{"compound": "deposition of solid W by WOF4(g) + CH3OH(g) → W(s) + CO2(g) + 4 HF(g)", "method": "optB88-vdW//rev-vdW-DF2", "remark": "this method missed its lab check, putting depositions too far uphill", "electronic energy change of the reaction, ΔE [eV]": 3.23, "free energy of reaction, ΔGr, at 200 °C and a partial pressure of 1 bar for each gas [eV]": 1.27, "free energy of reaction, ΔGr, at 300 °C and a partial pressure of 1 bar for each gas [eV]": 0.89, "free energy of reaction, ΔGr, at 400 °C and a partial pressure of 1 bar for each gas [eV]": 0.50}
{"compound": "wurtzite ZnO (0001) slab model (space group P63mc, 6 cation layers, no substrate)", "system": "1 H⁺ on the negative surface balanced by as many NH2⁻ on the positive surface, adsorbed in a 36 Å² (2×2) cell", "method": "r²SCAN+rVV10", "remark": "not checked against measurements", "average cation–NH2 bond length for 2-fold coordinated NH2 on the positive polar surface [Å]": 2.06, "mean Bader charge on NH2 bonded to 2 cations at the positive polar face [e]": -0.55, "avg. O bond length (O CN = 4, positive polar face) [Å]": 1.99, "average Bader charge of 4-fold coordinated O on the positive polar surface [e]": -1.26}
{"compound": "tetragonal (P42/nmc) ZrO2 with Al on 12.5% of the cation sites and compensating vacancies on 3.12% of the O sites", "system": "clamped to the polar phase's (001) plane at 0% biaxial strain, in its own lowest orientation, one quasi-random Zr28Al4O62 cell", "method": "r²SCAN+rVV10", "remark": "the tetragonal cell is distorted, and is tetragonal only on average", "mean net Bader charge of Al [e]": 2.58, "mean net Bader charge of Zr [e]": 2.69, "mean net Bader charge of O [e]": -1.38}
{"compound": "interstitial O2 molecule in InGaZnO4 (amorphous, 270 K/ps cooling)", "system": "averaged over sites neighbouring voids", "method": "DFT (r2SCAN)", "remark": "a learned potential made the glass; not checked against measurements; it may sooner change its charge at most sites; a lower hop is often missed; one hop doesn't show how mobile it is", "lowest Em (single O2 hop, q = 0) [eV]": 1.50}
{"compound": "interstitial H at the (100) twin boundary in monoclinic HfO2", "system": "charge state +1, one solute atom per 1.10 nm²", "method": "DFT (r2SCAN)", "remark": "not checked against measurements; no finite-size charge correction", "ground-state-site segregation energy from an interstitial site in bulk HfO2 (negative if energetically favourable) [eV]": -0.03}
{"compound": "corundum-type Ga2O3", "system": "interstitial aluminum atom, defects of charge +3 at 1×10²⁰ cm⁻³, 300 K, single-mode relaxation time approximation, no scattering by free electrons or holes", "method": "PBEsol (partly with r²SCAN force constants) + T-matrix and Boltzmann transport", "remark": "the same calculation in r2SCAN missed its lab check on dopants that give free carriers; the defect's scattering is probably a little low", "phonon frequency at 50% cumulative lattice thermal conductivity [THz]": 2.1, "mean free path below which phonons carry 50% of the heat [nm]": 61}
{"compound": "TeZn", "system": "interstitial hydrogen atom, net magnetization 0 μB (q = +1), 1 μB (q = 0)", "method": "DFT (r2SCAN)", "remark": "one charge is never the lowest (negative U); this method missed its lab check", "charge-state transition level (0/1+) referenced to the VBM [eV]": 1.22, "charge-state transition level (0/1+) under the CBM [eV]": 0.58}
{"compound": "gas-phase protolysis Hf(N(CH3)2)3Cp + HCOOH → Hf(N(CH3)2)3(HCOO) + CpH", "method": "ωB97X-D3(BJ)", "length of the new hafnium–oxygen bond in the first reaction product [Å]": 2.27, "MBO of the newly formed Hf–O bond in product 1": 0.97, "Hf Hirshfeld charge (first product) [e]": 0.72, "H-C distance (new bond, second product) [Å]": 1.11, "MBO(H–C) for the new bond in the second product": 0.92}
{"compound": "reaction Al(CH3)2Cl* → Al(CH3)Cl* + CH3* on Al-terminated γ-TiAl(110) precovered with 3.7 CH3CH(CH3)O per nm²", "system": "lateral cell area: 1.37 nm²", "method": "harmonic transition-state theory on r²SCAN+rVV10//rev-vdW-DF2", "remark": "the same calculation in rev-vdW-DF2 missed its lab check on clean surfaces' barriers; the layer rearranges into a higher form than its reference, and a lower one may exist; the search may have missed a lower arrangement of the layer; any barrier to entering the layer is left out; no saddle, as the path falls straight to the products; the slab's lower magnetic state isn't used; may be too fast, as any rise to the separated fragments isn't counted", "log10 γ (reaction probability per gas-phase collision with the surface, no blocking by the layer, 300 °C)": -3.1}
{"compound": "ZnSe (F-43m) with Cl on 1.56% of the Se sites (3.4×10²⁰ cm⁻³)", "system": "periodic array of neutral dopants, at the undoped r2SCAN lattice, no spin-orbit coupling", "method": "LAK on r²SCAN geometries", "remark": "not checked against measurements", "penetration of the Fermi level into the conduction band [eV]": 0.771}
{"compound": "alpha-Al2O3", "space_group": "R-3c", "system": "Zr on Al's site next to interstitial H, charge +1, spin 1/2, about C1 symmetry, nucleus: Zr with 1 H at 1.93 Å and 6 O at 1.99 to 2.14 Å, part of the defect, 1.93 Å from the atom with the most spin", "method": "DD-PBE0 on HSE06 geometries", "remark": "this charge is never the stable one; the isotropic part lacks core polarization", "b(⁹¹Zr) (axial hf coupling, A∥ = a + 2b) [MHz]": -20.4}
{"compound": "4H-CSi", "space_group": "P6_3mc", "system": "magnesium–phosphorus defect pair (Mg(Si)–P(Si)), 4H polytype, charge -1, C1 symmetry, local vibrational mode: the highest of 2, mostly of atoms other than the defect's P", "method": "DFT (r2SCAN)", "remark": "may lie within the host's longitudinal optical band", "mode KE fraction on one C (1.74 Å from defect P)": 0.34, "fraction of the mode's kinetic energy on a nearby C atom (larger contribution of 2 such atoms)": 0.15, "modal KE fraction (nearby C, lower value of 2)": 0.07, "mode kinetic energy fraction on the defect P": 0.06}
{"compound": "O4SiZr", "space_group": "I4_1/amd", "system": "yttrium–yttrium defect pair (Y(Zr)–Y(Zr)), charge -1, spin 1/2, about Cs symmetry, nucleus: Si with 4 O at 1.58 to 1.68 Å, 1.68 Å from the atom with the most spin", "method": "r²SCAN on HSE06 geometries", "spin density integrated over the atom's Voronoi cell [electrons]": -0.013}
{"compound": "MnCl2 bulk phase", "space_group": "R-3m", "system": "etch reaction MnCl2(s) + PEt3(g) → MnCl2(PEt3)(g)", "method": "RPBE//r²SCAN+rVV10", "remark": "only r2SCAN+rVV10 has a lab check's verdict", "net reaction energy per atom removed [eV]": -0.01}
{"compound": "reaction Ti(N(CH3)2)* + H* → Ti* + HN(CH3)2* on Si/Ti-terminated Ti5Si3(0001)", "method": "RPBE//rev-vdW-DF2", "remark": "the program warned about an electronic state; the saddle is only one stage's, and another may be higher; DFT didn't follow the whole path", "energy barrier measured from the isolated adsorbed reactants [eV]": 1.87}
{"compound": "reaction Mo((CH3)3CN)2(N(CH3)2)2(g) + 2 SiH3CH3(g) → MoSi2(s) + 2 CH3C(CH2)CH3(g) + 2/3 CH2CCH2(g) + 2 CH3NCH2(g) + 20/3 H2(g) + N2(g)", "method": "rev-vdW-DF2", "remark": "this method missed its lab check, putting depositions too far uphill", "electronic energy change of the reaction, ΔE [eV]": 4.80, "free energy of reaction, ΔGr, at 200 °C and a partial pressure of 1 bar for each gas [eV]": -2.25, "free energy of reaction, ΔGr, at 300 °C and a partial pressure of 1 bar for each gas [eV]": -3.47, "free energy of reaction, ΔGr, at 400 °C and a partial pressure of 1 bar for each gas [eV]": -4.71}
{"compound": "In-Ga-O in the amorphous phase (In:Ga at. ratio 1:5)", "system": "O atom (bonded to 2 In and 2 Ga at 1.89 to 2.57 Å), non-defective cell, melt-quench realization 7", "method": "LAK on r²SCAN geometries", "remark": "such values missed their lab check; a learned potential made the glass", "¹⁷O quadrupole coupling C_Q (eQV_zz/h) [MHz]": -4.80}
{"compound": "a single Sb adatom on Os(0001)", "method": "DFT (PBEsol)", "remark": "the same calculation in r2SCAN+rVV10 missed its lab check on barriers", "minimum activation energy for surface diffusion by hopping [eV]": 0.207}
{"compound": "oxygen vacancy (V_O) in the vicinity of the Al2SiO5/GaN(0001) interface", "system": "GaN(0001) Ga-face/amorphous Al2SiO5, interface 1, 3.3 Å into the Al2SiO5, site with 2 Al + 1 Si nearest neighbours", "method": "DFT (r2SCAN)", "remark": "one site in one model; one charge is only metastable; includes a wider rearrangement of the stack; not converged with the cell's size; a lower structure may be missing; the same calculation in HSE06 missed its lab check", "(+2/+1) charge transition level above the VBM of GaN [eV]": 3.79, "(+2/0) charge transition level above the VBM of GaN [eV]": 2.53}
{"compound": "fluorinated bixbyite In2O3(111) with 3.4 F/nm²", "system": "reaction In* + 3 F* + 3 Htfac(g) → In vacancy + In(tfac)3(g) + 3 HF(g) (tfac = trifluoroacetylacetonate) at a top In atom (originally bonded to 3 O and 3 F), A = 1.78 nm² per surface cell", "method": "r²SCAN+rVV10", "remark": "this method missed its lab check on which materials etch", "net reaction energy per atom removed [eV]": 4.81}
{"compound": "dissociation of adsorbed (CH3)2NNH2 into adsorbed CH3N(CH2)NH2 and H on CH2CHCHCH2-precovered Ru(0001) (2.0 CH2CHCHCH2 per nm²)", "system": "lateral cell area: 1.02 nm²", "method": "harmonic transition-state theory on optB88-vdW//rev-vdW-DF2", "remark": "the same calculation in rev-vdW-DF2 missed its lab check on clean surfaces' barriers; any barrier to entering the layer is left out; may be too fast, as any rise to the separated fragments isn't counted", "log10 γ (reaction probability per gas-phase collision with the surface, no blocking by the layer, 300 °C)": -0.1}
{"compound": "(CH3)3CNH2 on (CH3)3CN/Mo(110) at a precoverage of 2.9 (CH3)3CN/nm²", "system": "lateral cell area: 1.75 nm²", "method": "RPBE//rev-vdW-DF2", "remark": "the same calculation in rev-vdW-DF2 missed its lab check on clean surfaces", "surface binding energy of the adsorbate, Eb (negative if bound) [eV]": 1.40}
{"compound": "ferroelectric LiNbO3", "space_group": "R3c", "system": "Ir on Li's site, with the pure elements as reservoirs", "method": "r²SCAN with HSE06 band edges", "remark": "not checked against measurements", "defect formation enthalpy with the Fermi energy at midgap [eV]": 3.35, "defect charge state q (EF at midgap) [e]": 2}
{"compound": "monoclinic O2Zr", "space_group": "P2_1/c", "system": "zirconium-site iridium, net magnetization 1 μB (q = 0), 0 μB (q = -1)", "method": "HISS", "remark": "such barriers missed their lab check, and real ones can be far lower", "classical electron-capture energy barrier from the crossing of the configuration-coordinate curves, initial charge 0 [eV]": 1.37, "activation barrier for capture of an electron at charge 0, Marcus model [eV]": 1.29}
{"compound": "wurtzite AlN", "space_group": "P63mc", "system": "Si on Al's site next to Zr on Al's site, charge 0, spin 1, about C1 symmetry, nucleus: Zr with 5 N at 2.12 to 2.67 Å, part of the defect and with the most spin", "method": "r²SCAN on HSE06 geometries", "spin density integrated over the atom's Voronoi cell [electrons]": 1.038}
{"compound": "Ge(100)-(2×1), with one Cl on each dimer atom", "system": "one impact of a neutral 25 eV Ar atom, incident along the normal, on a line that passes 0.71 Å from Ge 2.6 Å below the top and 1.29 Å from Ge 4.0 Å below the top, slab at 0 K, depths below the host's highest atom, negative above it", "method": "r²SCAN molecular dynamics", "remark": "one trajectory, not a mean", "Ek(slab) after 270.4 fs [eV]": 6.67, "Ek(slab) after 480.4 fs [eV]": 7.02}
{"compound": "F adatom on Rh(100)", "system": "F coverage 1.7 atoms/nm², lowest-energy site", "method": "rev-vdW-DF2", "frequency ν of the softest of the three localized F modes with the host held fixed [cm⁻¹]": 60, "F vibrational frequency (second highest of three modes, frozen lattice) [cm⁻¹]": 203, "wavenumber ν̃ of the highest of three localised fluorine vibrations in a static lattice [cm⁻¹]": 354}
{"compound": "aqueous conversion of [Hg(C3H4N2)2(H2O)2]²⁺ (roughly seesaw, singlet, ligand bound by 2 ring N, protonated at ring N ×2) to [Hg(C3H4N2)2]²⁺ (linear, singlet, ligand bound by 2 ring N, protonated at ring N ×2)", "system": "balanced by liquid water; ligand, in any protonation state: imidazole", "method": "PBE0-D3(BJ)/SMD//B3LYP-D4 with no outer waters", "remark": "not checked against measurements", "Gibbs energy change under standard-state conditions at 25 °C [kJ/mol]": -6.8}
{"compound": "AlOs", "space_group": "Pm-3m", "system": "iron diffusing by the vacancy mechanism, substitutional on the Al site, paired with V_Al", "method": "PBEsol on r²SCAN geometries", "remark": "not checked against measurements; in the lowest pair an atom of Os has filled the Al vacancy and left its own site empty", "solute–vacancy binding enthalpy at 0 K (positive when the pair is bound) [eV]": 0.01}
{"compound": "Al3Zr", "space_group": "I4/mmm", "system": "freestanding 0.83 nm (101) film, D023, 17 atomic planes, Al on top and bottom, termination cut 0.49 Å over the next Al layer", "method": "DFT (r2SCAN)", "density of states at the Fermi level [states/(eV atom)]": 0.552}
{"compound": "gas-phase reaction Ta(CH3O)Br4 + CH3OH → Ta(CH3O)2Br3 + HBr", "method": "ωB97X-D3(BJ)", "change in entropy from reactants to products at 298 K and 1 bar [J/(mol K)]": -25.9, "zero-point energy correction to the reaction enthalpy [kJ/mol]": -9.7}
{"compound": "Ti on the Hf sublattice at the 180° domain boundary on (010) in polar orthorhombic Hf0.5Zr0.5O2 (Pca2_1, No. 29)", "system": "no reversal of the tetragonal pattern, no shift between polar layers, [001]-ordered alternating cation planes, defect charge 0 e, site (0, 0, 0) in the nonpolar parent cell, areal defect density on the wall 1/(53 Å²)", "method": "r²SCAN+rVV10", "remark": "not checked against measurements", "defect-to-DW binding energy (positive means attraction) [eV]": 0.212, "absolute domain-to-domain energy difference of the defect [eV]": 0.000}